Simulation summary

Q: What does transition-state theory on optB88-vdW//r²SCAN+rVV10 give for the reaction [C6H4N3]* + MoCl5 → Cl* + [C6H4N3]MoCl4 at a full inhibitor layer of benzotriazole (bound by benzotriazole + OH* → C6H4N3* + H2O; 2.1 per nm²), less one molecule per cell, on amorphous SiO$_{2}$ film surface with an areal OH density of 4.1/nm² (1.45 nm² cell, gas at 10 Pa) (remark: not checked against measurements; from a constrained structure, not a true saddle; one patch of a glass that a learned potential made; the reference layer relaxed to a lower form; the slab has a lower form; with estimated vibrations)?
A: The log10(k/s⁻¹) from the adsorbed state at 400 °C is -0.6.

Task: estimate the RPBE//rev-vdW-DF2 result for the reaction AlF* → Al* + F* on Al-terminated γ-TiAl(110) (remark: the saddle has no imaginary mode on a rigid slab; may include the slab's own magnetism; the top lies below the separated reactants or products).
Answer: forward barrier E$_{a}$,fwd, referenced to the adsorbed reactant 0.90 eV and E$_{TS}$ relative to the gas-phase reactant -0.99 eV

Q: What does PBE0-D3(BJ)/SMD//B3LYP-D4 give for the aqueous cleavage of the Si-N bond of Si(NH2)2(OH)-NHSiH3 (a cluster model of silicon nitride) by NH2OH (by its O) (3 further explicit waters, etchant at 1 mol/L, associative path) (remark: this method missed its lab check; in ωB97M-V/SMD it lies below a neighboring minimum, so is no barrier from that side)?
A: The Gibbs free energy of the second transition state (H transfer) relative to the separated reactants at 25 °C is 9.2 kJ/mol.

Q: What does B3LYP-D4/C-PCM give for the third transition state in the aqueous cleavage of the Si-N bond of SiF3-N(SiH3)2 (a cluster model of silicon nitride) by water (helped by ethylenediamine) (3 further explicit waters, etchant at 1 mol/L, associative path; at this point: Si-O forms and H transfer)?
A: The length of the Si–N bond to the leaving group is 1.775 Å, the modulus of the imaginary frequency ω$_{i}$ is 50 cm⁻¹, the Si-O distance (forming bond) is 2.859 Å and the ∠(incoming group···central atom–leaving group) is 79 degrees.

Q: What does harmonic transition-state theory on RPBE//rev-vdW-DF2 give for the reaction Cu(dmap)2* → Cu(CH3N(CH3)CH2C(CH3)O)(dmap)* + H* on Al-terminated θ-CuAl2(001) (dmap: 1-dimethylamino-2-propoxide) (remark: a bond is so stretched that an adsorbate may be little more than its pieces; the barrier may be too low, as DFT didn't follow the whole path)?
A: The log10(k$_{rev}$/s⁻¹) at 300 °C, per site at unit coverages is 5.9.

Q: What does r²SCAN ΔSCF on r²SCAN+rVV10 geometries give for a C atom (bonded to 2 C and N) of intact adsorbed aniline on aminated m-HfO$_{2}$(001) surface with bridging NH$_{2}$ and bridging OH coverages of 3.8 and 3.8 nm⁻², respectively (coverage 0.95 per nm²) (remark: its lab check passed, but had no case like this; the surface is metastable, as it has a lower form)?
A: The C 1s XPS peak position on a binding-energy scale zeroed at the adsorbate-free surface's vacuum level and calibrated with one measured line is 290.64 eV.

Task: estimate the r²SCAN+rVV10 result for wurtzite GaN with Mg on 12.5% of the cation sites and Hf on 12.5% of the cation sites (stress-free, one quasi-random Ga36Mg6Hf6N48 cell, uniform polarization reversal through the layered hexagonal structure) (remark: not checked against measurements).
Answer: switching barrier E$_{b}$ 276.5 meV per formula unit, energy of the switched state relative to the initial state, with the dopant sites unchanged -2.2 meV per formula unit and P$_{sp}$ (half the switching charge along c) 123.2 μC cm⁻²

Q: What does RPBE on rescaled rev-vdW-DF2 geometries give for the Mg_Co defect 4.3 Å beneath the Co/Si-terminated (100) surface of CoSi (remark: the same calculation in rev-vdW-DF2 missed its lab check on pure metals; the clean slab may be magnetic)?
A: The E$_{sub}$ (Mg from Mg(s), Co to FM Co(s)) is 2.24 eV.